First-principles data

Calculations on Pnma SrZrO3(010) on P4/nmm LaSF(001) with r²SCAN+rVV10 with HSE06 band edges yield a ΔEv (SrZrO3 relative to LaSF) of -1.18 eV and a ΔEc (SrZrO3 relative to LaSF) of 1.77 eV.
Calculations on K3W4O12 (Im-3m, #229) with r2SCAN meta-GGA yield a bulk modulus K of 234 GPa.